Task: estimate the PET-OMAD-S (machine-learned potential) result for V$_9$Nb$_2$ (C2/m, no. 12).
Answer: ΔE$_f$ 0.04 eV/atom

Q: What does PET-OMat-S (machine-learned potential) give for NiAu6 (R-3m)?
A: The ΔE$_f$ is 0.05 eV/atom.

Task: estimate the GGA-PBEsol result for NdCuIn$_3$ (I4mm, no. 107).
Answer: ΔE$_f$ -0.34 eV/atom

Task: estimate the r²SCAN result for RuIrNi$_3$Al$_5$ (P$\bar{1}$, no. 2) (ordered P$\bar{1}$ structure with 33% unlike-atom pairs).
Answer: ΔE$_f$ -0.59 eV/atom

Q: What does rVV10 give for Hf2SnV2Se10 (P-3m1)?
A: The ΔE$_f$ is -0.78 eV/atom.

Task: estimate the r²SCAN-L result for LaGaAsBi (C222$_1$, no. 20) (remark: doubtful: it includes the strain energy of another functional's geometry).
Answer: ΔE$_f$ -0.78 eV/atom

Q: What does r²SCAN give for Cs$_2$PdF$_3$I (Amm2, no. 38)?
A: The ΔE$_f$ is -2.13 eV/atom.

Q: What does GAM give for Cs$_3$RhH$_6$ (Fm$\bar{3}$m, no. 225)?
A: The ΔE$_f$ is -0.16 eV/atom.

Q: What does r²SCAN give for In4BNP4 (R3m)?
A: The ΔE$_f$ is -0.02 eV/atom.

Q: What does SevenNet-0 (machine-learned potential) give for BaSnCu$_2$P$_2$ (P$\bar{3}$m1, no. 164)?
A: The ΔE$_f$ is -0.40 eV/atom.

Q: What does SevenNet-l3i5 (machine-learned potential) give for Rb$_2$CrCl$_2$Br$_2$ (I4/mmm, no. 139)?
A: The ΔE$_f$ is -1.52 eV/atom.

Q: What does r²SCAN give for Sr$_2$MgBi$_2$ (Cmc2$_1$, no. 36)?
A: The ΔE$_f$ is -0.97 eV/atom.

Task: estimate the GGA-PBEsol result for Cd$_3$HgZn$_4$Te$_8$ (R3m, no. 160).
Answer: ΔE$_f$ -0.34 eV/atom

Task: estimate the MACE-MPA-0 (machine-learned potential) result for MgSnS$_2$ (Pmmm, no. 47).
Answer: ΔE$_f$ -0.85 eV/atom

Q: What does HSE give for Ti$_2$Au$_2$C (R$\bar{3}$m, no. 166)?
A: The ΔE$_f$ is -0.63 eV/atom.

Q: What does RPA@PBEsol give for FeCo2Ni (I-4m2) (remark: doubtful: it includes the strain energy of another functional's geometry)?
A: The ΔE$_f$ is -0.03 eV/atom.